Relaxed structures from a DFT study of these cases, among others:
- the reaction Mg* + F* + C2H6(g) → Mg(C2H5)* + HF(g) at a top Mg atom (originally bonded to 5 F) on MgF2(110)
- the reaction Mg(C2H5)* + F* → Mg vacancy + MgF(C2H5)(g) at a top Mg atom (originally bonded to 5 F) on MgF2(110)
- the reaction Mg* + 2 F* → Mg vacancy + MgF2(g) at a top Mg atom (originally bonded to 5 F) on MgF2(110)
- the reaction Mg* + 2 F* + C2H6(g) → Mg vacancy + MgF(C2H5)(g) + HF(g) at a top Mg atom (originally bonded to 5 F) on MgF2(110)
- the vacancy left by removing a top Mg atom (originally bonded to 5 F) and 2 F on MgF2(110)
- the etch reaction MgF2(s) + C2H6(g) → MgF(C2H5)(g) + HF(g) of bulk MgF2 (P42/mnm)
- the reaction Mg* + F* + Zn(C2H5)2(g) → Mg(C2H5)* + ZnF(C2H5)(g) at a top Mg atom (originally bonded to 5 F) on MgF2(110)
- the reaction Mg* + 2 F* + Zn(C2H5)2(g) → Mg vacancy + MgF(C2H5)(g) + ZnF(C2H5)(g) at a top Mg atom (originally bonded to 5 F) on MgF2(110)

They can include metastable forms and reference structures, such as a clean host or a free molecule. Learned potentials proposed many of the starting structures, and made any amorphous part.

A slab (2 C, 95 F, 5 H and 48 Mg atoms), relaxed in r2SCAN+rVV10 with the first 40 atoms held:
150
Lattice="13.0206 0 0 6.5103 12.1487 0 0 0 30" pbc="T T F"
F 0.002 -0.001 6
F 6.512 -0.001 6
F 6.512 3.036 6
F 13.023 3.036 6
F 6.512 6.074 6
F 13.022 6.073 6
F 6.512 9.111 6
F 13.022 9.111 6
Mg 6.51 1.518 7.135
Mg 13.02 1.518 7.135
Mg 6.51 4.555 7.135
Mg 13.02 4.555 7.135
Mg 6.51 7.592 7.135
Mg 13.02 7.592 7.135
Mg 6.51 10.629 7.135
Mg 13.02 10.629 7.135
F 2.028 1.517 7.167
F 4.482 1.518 7.162
F 8.538 1.517 7.167
F 10.992 1.518 7.162
F 4.481 4.555 7.162
F 8.538 4.554 7.167
F 10.992 4.554 7.162
F 15.048 4.555 7.167
F 4.481 7.592 7.163
F 8.538 7.591 7.167
F 10.992 7.591 7.162
F 15.048 7.592 7.167
F 8.538 10.629 7.167
F 10.992 10.629 7.162
F 15.048 10.629 7.167
F 17.503 10.629 7.162
Mg 3.255 -0.001 7.346
Mg 9.765 -0.001 7.346
Mg 3.255 3.036 7.346
Mg 9.765 3.036 7.346
Mg 3.255 6.074 7.346
Mg 9.765 6.073 7.346
Mg 9.765 9.11 7.346
Mg 16.275 9.111 7.346
F 6.51 0.01 8.536
F 13.012 0.001 8.547
F 6.508 6.064 8.54
F 13.011 6.073 8.548
F 6.497 9.109 8.544
F 13.007 9.11 8.545
F 6.506 3.036 8.559
F 13.01 3.037 8.55
F 3.285 0.028 9.263
F 9.763 0.005 9.261
F 3.295 3.034 9.285
F 9.758 3.036 9.261
F 3.284 6.048 9.264
F 9.763 6.069 9.261
F 9.782 9.105 9.252
F 16.296 9.113 9.253
Mg 0.013 0.006 10.531
F 1.302 1.523 10.527
Mg 9.772 1.517 10.534
F 11.721 1.518 10.539
Mg 6.513 3.039 10.531
Mg 13.031 3.037 10.537
F 7.808 4.55 10.548
Mg 9.772 4.556 10.533
F 11.721 4.556 10.539
F 14.322 4.553 10.523
Mg 6.522 6.095 10.495
Mg 13.033 6.068 10.532
F 5.219 7.601 10.531
F 7.817 7.609 10.486
Mg 9.77 7.592 10.534
F 11.723 7.582 10.545
F 14.321 7.593 10.499
Mg 16.277 7.591 10.512
Mg 6.513 9.122 10.526
Mg 13.024 9.099 10.529
F 7.809 10.626 10.493
Mg 9.766 10.63 10.507
F 11.729 10.619 10.524
F 14.33 10.608 10.472
Mg 16.281 10.629 10.531
F 18.233 10.639 10.54
Mg 13.034 12.122 10.484
Mg 3.263 1.538 10.618
F 5.244 1.513 10.606
F 7.807 1.525 10.554
Mg 3.261 4.535 10.605
F 5.24 4.559 10.603
F 9.734 0.002 11.816
F 9.748 3.038 11.811
F 9.732 6.068 11.818
F 16.249 6.117 11.792
F 9.759 9.111 11.798
F 16.266 9.113 11.801
F 9.726 12.094 11.788
F 3.248 3.047 11.891
F 13.159 12.024 12.448
F 13.002 3.04 12.512
F 13.041 6.079 12.512
F 6.627 6.17 12.466
F 6.545 9.131 12.513
F 13.057 9.095 12.519
F 6.523 12.144 12.509
F 6.618 3.049 12.63
F 4.606 1.409 13.552
Mg 3.275 0.011 13.703
Mg 6.528 1.365 13.693
Mg 9.824 3.038 13.716
F 4.595 4.665 13.664
Mg 3.263 6.07 13.702
Mg 9.774 6.082 13.733
Mg 9.789 9.124 13.711
Mg 16.299 9.104 13.714
Mg 16.289 12.142 13.73
Mg 6.525 4.698 13.756
F 2.044 1.48 13.858
F 10.995 1.503 13.883
Mg 13.068 1.524 13.927
F 10.995 4.575 13.881
Mg 13.067 4.552 13.93
F 15.071 4.59 13.889
F 4.513 7.595 13.879
F 8.559 7.608 13.934
F 11.007 7.597 13.875
Mg 13.038 7.573 13.934
F 15.068 7.6 13.925
Mg 6.533 7.652 13.928
F 8.561 10.628 13.925
F 11.027 10.628 13.879
Mg 13.043 10.579 13.942
F 17.519 10.627 13.87
Mg 6.532 10.656 13.931
F 8.522 1.555 13.955
Mg 3.34 3.029 14.003
F 8.523 4.515 13.981
F 15.071 10.622 13.954
F 6.529 0.023 15.008
F 6.561 6.088 15.025
F 12.993 0.012 15.068
H 6.217 2.939 15.146
F 12.974 3.037 15.057
F 12.995 6.066 15.07
F 6.505 9.142 15.078
F 13.016 9.084 15.085
C 4.142 2.828 15.999
C 5.632 3.152 16.095
H 3.994 1.79 16.331
H 5.812 4.214 16.278
H 6.208 2.595 16.843
H 3.634 3.43 16.761

A slab (2 C, 95 F, 5 H and 48 Mg atoms), relaxed in r2SCAN+rVV10 with the first 40 atoms held:
150
Lattice="13.0206 0 0 6.5103 12.1487 0 0 0 30" pbc="T T F"
F 0.002 -0.001 6
F 6.512 -0.001 6
F 6.512 3.036 6
F 13.023 3.036 6
F 6.512 6.074 6
F 13.022 6.073 6
F 6.512 9.111 6
F 13.022 9.111 6
Mg 6.51 1.518 7.135
Mg 13.02 1.518 7.135
Mg 6.51 4.555 7.135
Mg 13.02 4.555 7.135
Mg 6.51 7.592 7.135
Mg 13.02 7.592 7.135
Mg 6.51 10.629 7.135
Mg 13.02 10.629 7.135
F 2.028 1.517 7.167
F 4.482 1.518 7.162
F 8.538 1.517 7.167
F 10.992 1.518 7.162
F 4.481 4.555 7.162
F 8.538 4.554 7.167
F 10.992 4.554 7.162
F 15.048 4.555 7.167
F 4.481 7.592 7.163
F 8.538 7.591 7.167
F 10.992 7.591 7.162
F 15.048 7.592 7.167
F 8.538 10.629 7.167
F 10.992 10.629 7.162
F 15.048 10.629 7.167
F 17.503 10.629 7.162
Mg 3.255 -0.001 7.346
Mg 9.765 -0.001 7.346
Mg 3.255 3.036 7.346
Mg 9.765 3.036 7.346
Mg 3.255 6.074 7.346
Mg 9.765 6.073 7.346
Mg 9.765 9.11 7.346
Mg 16.275 9.111 7.346
F 6.51 0.012 8.534
F 13.015 -0.001 8.547
F 13.013 3.035 8.546
F 6.513 6.058 8.53
F 13.014 6.071 8.545
F 6.502 9.116 8.543
F 13.013 9.112 8.543
F 6.51 3.035 8.559
F 3.28 0.022 9.264
F 9.748 0.002 9.261
F 9.737 3.035 9.261
F 3.293 3.051 9.289
F 3.279 6.041 9.276
F 9.748 6.066 9.26
F 9.775 9.114 9.254
F 16.283 9.109 9.254
Mg 0.004 0.006 10.53
F 1.296 1.517 10.526
Mg 9.765 1.514 10.531
F 11.711 1.512 10.514
Mg 6.504 3.033 10.523
Mg 13.023 3.034 10.527
F 14.315 4.549 10.547
Mg 9.766 4.556 10.533
F 11.711 4.552 10.515
Mg 6.515 6.11 10.469
Mg 13.024 6.067 10.525
F 5.219 7.613 10.506
F 7.818 7.62 10.465
Mg 9.767 7.596 10.529
F 11.715 7.586 10.518
F 14.314 7.589 10.509
Mg 16.275 7.584 10.531
Mg 6.512 9.129 10.528
Mg 13.021 9.094 10.528
F 7.811 10.637 10.514
Mg 9.766 10.633 10.521
F 11.726 10.612 10.509
F 14.323 10.61 10.486
Mg 16.277 10.625 10.53
F 18.229 10.641 10.533
Mg 13.025 12.114 10.477
Mg 3.257 1.537 10.587
F 5.243 1.509 10.6
F 7.797 1.519 10.572
F 7.797 4.546 10.575
F 5.247 4.56 10.614
Mg 3.257 4.546 10.665
F 9.731 0.003 11.819
F 9.749 3.032 11.808
F 9.731 6.072 11.815
F 16.273 6.145 11.832
F 9.762 9.11 11.807
F 16.27 9.121 11.798
F 9.781 12.116 11.802
F 3.275 2.991 11.882
F 6.646 6.234 12.423
F 13.087 12.012 12.447
F 12.932 3.01 12.492
F 12.948 6.094 12.493
F 6.538 9.137 12.518
F 13.028 9.093 12.52
F 19.522 12.143 12.51
F 6.603 3.008 12.665
F 4.613 4.628 13.519
F 14.999 4.585 13.617
Mg 6.52 4.738 13.618
Mg 3.265 0.017 13.715
Mg 6.518 1.327 13.688
Mg 9.816 3.031 13.71
Mg 9.765 6.084 13.73
Mg 9.779 9.123 13.722
Mg 16.289 9.084 13.709
Mg 16.28 12.129 13.735
F 4.587 1.46 13.81
Mg 3.26 6.031 13.813
F 2.031 1.478 13.856
F 10.975 1.493 13.906
Mg 13.052 1.521 13.926
F 8.499 4.507 13.93
Mg 13.044 4.546 13.877
F 10.971 4.571 13.897
F 4.516 7.6 13.885
F 8.547 7.603 13.945
F 10.994 7.596 13.9
Mg 13.034 7.559 13.929
F 15.054 7.598 13.909
Mg 6.518 7.653 13.942
F 8.553 10.634 13.911
F 11.016 10.635 13.907
F 15.056 10.611 13.93
F 17.507 10.616 13.888
Mg 6.521 10.652 13.934
F 8.502 1.553 13.955
Mg 3.275 3.077 13.986
Mg 13.034 10.556 13.952
F 6.565 0.008 15.016
F 12.979 3.049 15.034
F 6.535 6.028 14.978
F 13.026 6.04 15.049
F 12.99 0.01 15.07
F 6.522 9.142 15.089
F 13.008 9.065 15.092
H 4.205 5.753 15.787
H 15.417 5.554 15.878
C 3.533 3.666 16.045
C 3.371 5.187 16.243
H 4.484 3.376 16.517
H 2.766 3.173 16.656
H 3.393 5.532 17.284

A slab (2 C, 95 F, 5 H and 48 Mg atoms), relaxed in r2SCAN+rVV10 with the first 40 atoms held:
150
Lattice="13.0206 0 0 6.5103 12.1487 0 0 0 30" pbc="T T F"
F 0.002 -0.001 6
F 6.512 -0.001 6
F 6.512 3.036 6
F 13.023 3.036 6
F 6.512 6.074 6
F 13.022 6.073 6
F 6.512 9.111 6
F 13.022 9.111 6
Mg 6.51 1.518 7.135
Mg 13.02 1.518 7.135
Mg 6.51 4.555 7.135
Mg 13.02 4.555 7.135
Mg 6.51 7.592 7.135
Mg 13.02 7.592 7.135
Mg 6.51 10.629 7.135
Mg 13.02 10.629 7.135
F 2.028 1.517 7.167
F 4.482 1.518 7.162
F 8.538 1.517 7.167
F 10.992 1.518 7.162
F 4.481 4.555 7.162
F 8.538 4.554 7.167
F 10.992 4.554 7.162
F 15.048 4.555 7.167
F 4.481 7.592 7.163
F 8.538 7.591 7.167
F 10.992 7.591 7.162
F 15.048 7.592 7.167
F 8.538 10.629 7.167
F 10.992 10.629 7.162
F 15.048 10.629 7.167
F 17.503 10.629 7.162
Mg 3.255 -0.001 7.346
Mg 9.765 -0.001 7.346
Mg 3.255 3.036 7.346
Mg 9.765 3.036 7.346
Mg 3.255 6.074 7.346
Mg 9.765 6.073 7.346
Mg 9.765 9.11 7.346
Mg 16.275 9.111 7.346
F 6.507 3.04 8.546
F 13.017 3.034 8.546
F 6.51 6.082 8.547
F 13.018 6.095 8.532
F 6.509 9.108 8.544
F 6.506 12.142 8.545
F 13.02 12.129 8.53
F 13.017 9.108 8.55
F 3.277 0.017 9.28
F 3.257 3.019 9.286
F 9.769 3.038 9.256
F 9.787 6.085 9.26
F 16.257 6.064 9.266
F 9.802 9.117 9.26
F 16.245 9.104 9.258
F 16.259 12.14 9.26
Mg 6.514 0.033 10.468
F 5.222 1.529 10.533
F 7.817 1.537 10.473
Mg 9.766 1.521 10.534
F 11.713 1.503 10.513
Mg 13.024 3.02 10.532
Mg 6.506 3.058 10.532
F 11.715 4.547 10.481
F 14.313 4.547 10.505
F 5.217 4.579 10.536
F 7.818 4.578 10.51
Mg 9.766 4.555 10.533
Mg 13.02 6.04 10.473
Mg 6.511 6.083 10.531
F 5.207 7.601 10.525
F 7.817 7.601 10.521
Mg 9.768 7.594 10.526
Mg 16.274 7.583 10.521
Mg 6.51 9.11 10.524
Mg 13.021 9.111 10.505
F 7.808 10.616 10.522
Mg 9.768 10.644 10.536
Mg 16.275 10.627 10.525
F 18.22 10.613 10.505
Mg 6.51 12.138 10.525
F 1.292 1.5 10.555
Mg 3.255 4.53 10.589
F 11.742 7.601 10.582
F 14.297 7.601 10.586
F 11.753 10.618 10.59
F 14.308 10.611 10.558
Mg 3.257 1.53 10.68
F 9.765 3.04 11.809
F 9.798 6.088 11.816
F 16.242 6.115 11.812
F 9.789 9.1 11.798
F 16.254 9.11 11.806
F 16.24 12.131 11.813
F 3.257 3.086 11.889
F 9.797 12.062 11.854
F 6.636 0.08 12.418
F 12.985 5.975 12.439
F 12.927 3.049 12.5
F 6.601 3.085 12.5
F 6.542 6.114 12.51
F 6.499 9.105 12.509
F 19.43 12.089 12.49
F 13.032 9.109 12.688
F 4.582 1.447 13.583
F 1.941 1.469 13.561
Mg 9.754 0 13.727
Mg 9.768 3.042 13.726
Mg 3.258 6.041 13.725
Mg 9.768 6.082 13.731
Mg 13.02 7.411 13.682
Mg 9.744 9.138 13.696
Mg 16.297 9.099 13.707
Mg 13.009 10.817 13.677
Mg 3.243 0.065 13.844
F 4.518 4.608 13.84
F 8.537 1.512 13.916
F 10.978 1.506 13.882
Mg 13.026 1.497 13.881
Mg 6.502 1.595 13.906
Mg 6.502 4.58 13.935
F 8.551 4.573 13.897
F 10.996 4.576 13.926
F 15 4.621 13.867
F 4.456 7.583 13.914
Mg 6.512 7.597 13.925
F 8.57 7.607 13.909
F 11.05 7.648 13.931
F 14.985 7.638 13.947
Mg 6.512 10.633 13.914
F 8.55 10.627 13.894
F 11.069 10.557 13.95
F 17.464 10.625 13.921
Mg 3.257 2.991 14.02
Mg 13.031 4.486 13.957
F 14.986 10.569 13.953
F 12.983 6.112 15.016
F 13.035 12.137 14.993
F 19.521 12.143 15.044
F 12.959 2.981 15.066
F 6.57 3.064 15.068
F 6.556 6.101 15.071
F 6.493 9.117 15.052
H 4.147 0.342 15.829
H 2.319 0.362 15.836
C 3.256 2.35 16.073
C 3.239 0.82 16.247
H 2.383 2.744 16.61
H 4.133 2.73 16.611
H 3.24 0.458 17.285

A slab (2 C, 95 F, 5 H and 48 Mg atoms), relaxed in r2SCAN+rVV10 with the first 40 atoms held:
150
Lattice="13.0206 0 0 6.5103 12.1487 0 0 0 30" pbc="T T F"
F 0.002 -0.001 6
F 6.512 -0.001 6
F 6.512 3.036 6
F 13.023 3.036 6
F 6.512 6.074 6
F 13.022 6.073 6
F 6.512 9.111 6
F 13.022 9.111 6
Mg 6.51 1.518 7.135
Mg 13.02 1.518 7.135
Mg 6.51 4.555 7.135
Mg 13.02 4.555 7.135
Mg 6.51 7.592 7.135
Mg 13.02 7.592 7.135
Mg 6.51 10.629 7.135
Mg 13.02 10.629 7.135
F 2.028 1.517 7.167
F 4.482 1.518 7.162
F 8.538 1.517 7.167
F 10.992 1.518 7.162
F 4.481 4.555 7.162
F 8.538 4.554 7.167
F 10.992 4.554 7.162
F 15.048 4.555 7.167
F 4.481 7.592 7.163
F 8.538 7.591 7.167
F 10.992 7.591 7.162
F 15.048 7.592 7.167
F 8.538 10.629 7.167
F 10.992 10.629 7.162
F 15.048 10.629 7.167
F 17.503 10.629 7.162
Mg 3.255 -0.001 7.346
Mg 9.765 -0.001 7.346
Mg 3.255 3.036 7.346
Mg 9.765 3.036 7.346
Mg 3.255 6.074 7.346
Mg 9.765 6.073 7.346
Mg 9.765 9.11 7.346
Mg 16.275 9.111 7.346
F 6.502 3.037 8.546
F 6.496 6.074 8.549
F 13.008 6.071 8.55
F 6.499 9.113 8.55
F 13.008 9.111 8.55
F 13.011 12.147 8.546
F 13.01 3.037 8.55
F 19.52 12.147 8.55
F 3.283 0.005 9.267
F 3.281 3.034 9.271
F 9.795 3.037 9.257
F 3.274 6.06 9.26
F 9.794 6.076 9.257
F 9.784 9.118 9.259
F 16.305 9.111 9.256
F 16.307 12.146 9.257
Mg 0.026 0.002 10.531
F 1.313 1.518 10.489
F 7.828 1.517 10.487
Mg 9.78 1.518 10.527
Mg 6.535 3.039 10.522
Mg 13.044 3.033 10.53
F 7.823 4.567 10.486
Mg 9.777 4.558 10.528
F 14.323 4.559 10.514
Mg 6.517 6.073 10.531
Mg 13.029 6.075 10.529
F 7.817 7.591 10.505
Mg 9.772 7.596 10.528
F 14.326 7.591 10.504
Mg 16.281 7.588 10.522
Mg 6.521 9.109 10.53
Mg 13.031 9.111 10.533
F 7.815 10.625 10.508
Mg 9.77 10.637 10.543
F 14.335 10.62 10.487
Mg 16.289 10.627 10.53
Mg 13.045 12.145 10.522
Mg 3.274 1.521 10.562
F 5.233 1.518 10.569
F 11.738 1.516 10.571
Mg 3.258 4.542 10.559
F 5.22 4.544 10.572
F 11.735 4.545 10.57
F 5.22 7.593 10.551
F 11.729 7.594 10.552
F 11.731 10.637 10.567
F 18.248 10.639 10.575
F 9.746 -0.001 11.802
F 9.743 3.039 11.799
F 9.755 6.076 11.804
F 16.266 6.083 11.798
F 9.751 9.108 11.803
F 16.257 9.106 11.8
F 9.693 12.147 11.828
F 3.175 3.028 11.852
F 0.12 0.042 12.531
F 13.121 2.995 12.528
F 6.662 3.066 12.493
F 6.569 6.082 12.513
F 13.057 6.077 12.512
F 6.565 9.11 12.514
F 13.083 9.105 12.516
F 13.163 12.116 12.493
F 4.608 1.523 13.529
Mg 9.766 3.048 13.707
Mg 3.275 6.062 13.704
Mg 9.792 6.082 13.715
Mg 9.776 9.123 13.713
Mg 16.294 9.101 13.71
Mg 16.298 12.138 13.711
Mg 3.352 0.029 13.753
F 10.996 1.53 13.824
Mg 3.327 2.998 13.808
F 4.522 4.568 13.828
F 11.02 4.554 13.836
F 11.035 10.61 13.84
F 17.532 10.616 13.809
Mg 6.558 1.517 13.859
Mg 12.977 1.518 13.934
Mg 6.536 4.559 13.916
Mg 13.053 4.561 13.909
F 15.071 4.55 13.897
F 4.506 7.587 13.871
Mg 6.533 7.589 13.933
F 8.562 7.596 13.931
F 11.016 7.602 13.878
Mg 13.044 7.594 13.933
F 15.073 7.583 13.927
Mg 6.543 10.622 13.916
F 8.568 10.649 13.934
Mg 13.051 10.627 13.926
F 8.568 1.512 13.958
F 8.567 4.567 13.962
F 15.082 10.626 13.971
F 6.43 0.022 15.03
F 6.453 3.018 15.03
F 12.958 3.045 15.057
F 6.508 6.068 15.067
F 13.019 6.067 15.063
F 6.509 9.114 15.064
F 13.03 9.113 15.071
F 19.373 12.137 15.05
C 2.462 1.449 15.28
H 2.907 0.513 15.688
H 1.453 1.359 15.674
H 4.208 2.73 15.895
C 3.146 2.562 16.132
H 2.601 3.509 16.056
H 3.142 2.315 17.195

A molecule (2 C, 1 F, 5 H and 1 Mg atoms), relaxed in r2SCAN+rVV10:
9
pbc="F F F"
Mg -1.57 1.008 -0.621
F -3.062 1.428 -1.448
C 0.203 0.496 0.358
C 0.745 -0.917 0.099
H 0.047 0.637 1.434
H 0.965 1.236 0.088
H 0.035 -1.691 0.401
H 1.673 -1.111 0.647
H 0.963 -1.086 -0.958
